At the r2SCAN+rVV10 level, Au7Ge (gold germanide) (Fm-3m) shows a calculated band gap of 0.00 eV.
At the HISS level, 2H graphite (C) (uniaxially strained by +0.75% along [1-100]) shows a calculated band gap of 0.00 eV. In the lab, unstrained C (graphite, P63/mmc) shows a band gap of 0.0 eV (0 K).